| Crystal | Space group | Case | Theory | Formation energy [eV] |
|---|---|---|---|---|
| Ba2PtCuSb2 | P-6m2 | neutral Sb vacancy (next to 3 Cu), 24-atom cell, from the pure elements | PET-MAD-S 1.6 (machine-learned potential) | 3.3 |